First-principles data

DFT (r2SCAN) run on Mn5FeCo6 (space group Cmmm) finished: average formation energy E_f for a vacancy set = 2.28 eV
DFT (r2SCAN) run on Ba12LaLu22AgO48 (space group Pm) finished: ρ = 8.52 g/cc, E_compound − E_competing phases = 61 meV/atom, cohesive energy E_c = 6.54 eV/atom
DFT (PBEsol) run on Ag2OsO6 (space group P4_2/mnm) finished: enthalpy of formation = -0.46 eV/atom
DFT (r2SCAN) run on CuNbS3 (space group Pnma) finished: K_0 = 47 GPa
DFT (r2SCAN) run on Ta14Nb8HgBi4 (space group P4/mmm) finished: enthalpy of formation = 0.00 eV/atom
DFT (r2SCAN) run on La2O3 (space group R-3c) finished: calculated direct band gap = 4.49 eV; vs lab value: La2O3 (C-form, Ia-3): optical gap 5.6 eV (film, onset of strong absorption, UV absorption edge)
hybrid DFT (HSE06) run on Cd2Sb2O7 (space group Imma) finished: calculated band gap = 2.60 eV
DFT (r2SCAN) run on Zr3Ni3InSb2 (space group Imm2) finished: enthalpy of formation = -0.73 eV/atom